Calculated properties

formula & symmetry & case & theory & formation energy per atom [eV atom⁻¹] & measured \\
\hline
ScHfNi2H6 & Amm2 & - & r²SCAN & -0.5 & - \\
Ag2InTaTe4 & I-42m & - & r2SCAN+rVV10 & -0.1 & - \\
TiSn & P63/mmc & NM calculation & r²SCAN & -0.1 & - \\
VO (vanadium(II) oxide) & Pmmn & - & r2SCAN+rVV10 & -2.3 & VO (face-centred cubic, Fm-3m): formation enthalpy = -431.8 kJ/mol (298 K) \\
YC2H & Cmcm & - & r²SCAN & -0.1 & - \\
CsRbPdC2 & P-3m1 & - & r2SCAN+rVV10 & 0.0 & - \\
Sr2IrB & Cmce & - & r²SCAN & -0.4 & - \\
Li3Ti4(N3)N6 & C2/m & - & r2SCAN+D4 & -1.3 & - \\
SrGaN & Cmcm & - & r²SCAN & -0.7 & - \\
La2NiN & Cmcm & - & r²SCAN & -0.9 & - \\
TaO2Br (tantalum dioxide bromide) & Cmcm & - & r2SCAN+D4 & -2.5 & - \\
Tl2Hg3Se4 & C2/c & - & r2SCAN+rVV10 & -0.3 & - \\
Pb3MgNb2O9 (PMN) & Cmmm & - & r²SCAN & -2.3 & - \\
SrZnF4 & Cmc21 & - & r²SCAN & -3.4 & - \\
Zr4ON4 & I4/m & - & r²SCAN & -2.1 & - \\
YCu2Al3 & P6/mmm & - & r²SCAN & -0.5 & - \\
PtO2 & R-3m & - & r2SCAN+rVV10 & -0.6 & PtO2 (phase not stated): formation enthalpy = -134 kJ/mol (298 K) \\
ordered Ta0.5Nb0.5B2 & P6/mmm & - & r²SCAN & -0.7 & - \\
KPt3Al2 & P6/mmm & - & r²SCAN & -0.8 & - \\
Ga2ZrCl6 & R-3 & - & rVV10 & -1.6 & - \\
Ac3Cu2Ge4 & C2/m & - & r²SCAN & -0.7 & - \\
LaGeSi & P-6m2 & - & r²SCAN & -0.7 & - \\
LiGaH4 (lithium tetrahydridogallate) & P21/c & - & r2SCAN+rVV10 & -0.1 & - \\
Ti3W2NiSi3 & Amm2 & - & r²SCAN & -0.7 & - \\